Computed values

At the r2SCAN shifted to the HSE06 gap level, CsTlSO4 in Cmcm shows an absorption threshold for vertical transitions at α = 1 μm⁻¹ of 4.58 eV, a computed absorption onset energy minus bandgap of 0.05 eV, an absorption threshold for vertical transitions at α = 10 μm⁻¹ of 5.85 eV, a linear absorption coefficient (direct transitions, 589 nm) of 0.00 per μm and a η_max of an ideal 0.5 μm thick solar cell (direct transitions only) of 0.0 %. According to r2SCAN+U shifted to the HSE06 gap, Na4LiVCl8 in Cmmm has an absorption threshold for vertical transitions at α = 1 μm⁻¹ of 3.95 eV, a computed absorption onset energy minus bandgap of 0.89 eV, an absorption threshold for vertical transitions at α = 10 μm⁻¹ of 4.01 eV, a linear absorption coefficient (direct transitions, 589 nm) of 0.00 per μm and a η_max of an ideal 0.5 μm thick solar cell (direct transitions only) of 0.1 %. At the r2SCAN+rVV10 shifted to the HSE06 gap level, AuF3 in P6122 shows an absorption threshold for vertical transitions at α = 1 μm⁻¹ of 3.62 eV, a computed absorption onset energy minus bandgap of 0.08 eV, an absorption threshold for vertical transitions at α = 10 μm⁻¹ of 3.66 eV, a linear absorption coefficient (direct transitions, 589 nm) of 0.00 per μm and a η_max of an ideal 0.5 μm thick solar cell (direct transitions only) of 0.8 %. At the r2SCAN+rVV10 shifted to the HSE06 gap level, C5H7N3O2S in P21/c shows an absorption threshold for vertical transitions at α = 1 μm⁻¹ of 4.77 eV, a computed absorption onset energy minus bandgap of 0.12 eV, an absorption threshold for vertical transitions at α = 10 μm⁻¹ of 4.99 eV, a linear absorption coefficient (direct transitions, 589 nm) of 0.00 per μm and a η_max of an ideal 0.5 μm thick solar cell (direct transitions only) of 0.0 %. According to r2SCAN+rVV10 shifted to the HSE06 gap, Rb2ZrBr4Cl2 in I4/mmm has an absorption threshold for vertical transitions at α = 1 μm⁻¹ of 4.06 eV, a computed absorption onset energy minus bandgap of 0.29 eV, an absorption threshold for vertical transitions at α = 10 μm⁻¹ of 4.19 eV, a linear absorption coefficient (direct transitions, 589 nm) of 0.00 per μm and a η_max of an ideal 0.5 μm thick solar cell (direct transitions only) of 0.1 %. According to r2SCAN+U shifted to the HSE06 gap, KVO(PO4) in Pna21 has an absorption threshold for vertical transitions at α = 1 μm⁻¹ of 3.07 eV, a computed absorption onset energy minus bandgap of 0.22 eV, an absorption threshold for vertical transitions at α = 10 μm⁻¹ of 4.95 eV, a linear absorption coefficient (direct transitions, 589 nm) of 0.00 per μm and a η_max of an ideal 0.5 μm thick solar cell (direct transitions only) of 3.9 %. According to r2SCAN shifted to the HSE06 gap, NaAg2PS4 in I-42m has an absorption threshold for vertical transitions at α = 1 μm⁻¹ of 3.27 eV, a computed absorption onset energy minus bandgap of 0.54 eV, an absorption threshold for vertical transitions at α = 10 μm⁻¹ of 3.75 eV, a linear absorption coefficient (direct transitions, 589 nm) of 0.00 per μm and a η_max of an ideal 0.5 μm thick solar cell (direct transitions only) of 2.0 %. According to r2SCAN+rVV10 shifted to the HSE06 gap, C13H15FN2O2 in C2/c has an absorption threshold for vertical transitions at α = 1 μm⁻¹ of 2.81 eV, a computed absorption onset energy minus bandgap of 0.03 eV, an absorption threshold for vertical transitions at α = 10 μm⁻¹ of 2.82 eV, a linear absorption coefficient (direct transitions, 589 nm) of 0.00 per μm and a η_max of an ideal 0.5 μm thick solar cell (direct transitions only) of 5.8 %. According to r2SCAN shifted to the HSE06 gap, ScIn3F6 in I4/m has an absorption threshold for vertical transitions at α = 1 μm⁻¹ of 3.46 eV, a computed absorption onset energy minus bandgap of 0.78 eV, an absorption threshold for vertical transitions at α = 10 μm⁻¹ of 3.91 eV, a linear absorption coefficient (direct transitions, 589 nm) of 0.00 per μm and a η_max of an ideal 0.5 μm thick solar cell (direct transitions only) of 1.0 %. At the r2SCAN+rVV10 shifted to the HSE06 gap level, Co(IO3)2·4H2O in P21/c shows an absorption threshold for vertical transitions at α = 1 μm⁻¹ of 4.83 eV, a computed absorption onset energy minus bandgap of 0.64 eV, an absorption threshold for vertical transitions at α = 10 μm⁻¹ of 6.04 eV, a linear absorption coefficient (direct transitions, 589 nm) of 0.00 per μm and a η_max of an ideal 0.5 μm thick solar cell (direct transitions only) of 0.0 %. At the r2SCAN+rVV10 shifted to the HSE06 gap level, (ClF2)(AsF6) in C2/c shows an absorption threshold for vertical transitions at α = 1 μm⁻¹ of 5.87 eV, a computed absorption onset energy minus bandgap of 0.16 eV, an absorption threshold for vertical transitions at α = 10 μm⁻¹ of 6.44 eV, a linear absorption coefficient (direct transitions, 589 nm) of 0.00 per μm and a η_max of an ideal 0.5 μm thick solar cell (direct transitions only) of 0.0 %. According to r2SCAN+rVV10 shifted to the HSE06 gap, Ce2(C3H2O6)3·6H2O in R32 has an absorption threshold for vertical transitions at α = 1 μm⁻¹ of 4.49 eV, a computed absorption onset energy minus bandgap of 0.49 eV, an absorption threshold for vertical transitions at α = 10 μm⁻¹ of 7.49 eV, a linear absorption coefficient (direct transitions, 589 nm) of 0.00 per μm and a η_max of an ideal 0.5 μm thick solar cell (direct transitions only) of 0.0 %. At the r2SCAN+rVV10 shifted to the HSE06 gap level, C18H24I2 in P-1 shows an absorption threshold for vertical transitions at α = 1 μm⁻¹ of 4.46 eV, a computed absorption onset energy minus bandgap of 0.16 eV, an absorption threshold for vertical transitions at α = 10 μm⁻¹ of 4.81 eV, a linear absorption coefficient (direct transitions, 589 nm) of 0.00 per μm and a η_max of an ideal 0.5 μm thick solar cell (direct transitions only) of 0.0 %. According to r2SCAN+rVV10 shifted to the HSE06 gap, K2SrGeCl6 in R3 has an absorption threshold for vertical transitions at α = 1 μm⁻¹ of 4.95 eV, a computed absorption onset energy minus bandgap of 0.02 eV, an absorption threshold for vertical transitions at α = 10 μm⁻¹ of 5.02 eV, a linear absorption coefficient (direct transitions, 589 nm) of 0.00 per μm and a η_max of an ideal 0.5 μm thick solar cell (direct transitions only) of 0.0 %. According to r2SCAN+U+rVV10 shifted to the HSE06 gap, Cd2FeI6 in C2/m has an absorption threshold for vertical transitions at α = 1 μm⁻¹ of 3.19 eV, a computed absorption onset energy minus bandgap of 0.26 eV, an absorption threshold for vertical transitions at α = 10 μm⁻¹ of 3.84 eV, a linear absorption coefficient (direct transitions, 589 nm) of 0.00 per μm and a η_max of an ideal 0.5 μm thick solar cell (direct transitions only) of 2.8 %. At the r2SCAN+rVV10 shifted to the HSE06 gap level, RbLiCu2Cl4 in I222 shows an absorption threshold for vertical transitions at α = 1 μm⁻¹ of 4.81 eV, a computed absorption onset energy minus bandgap of 1.07 eV, an absorption threshold for vertical transitions at α = 10 μm⁻¹ of 5.07 eV, a linear absorption coefficient (direct transitions, 589 nm) of 0.00 per μm and a η_max of an ideal 0.5 μm thick solar cell (direct transitions only) of 0.0 %.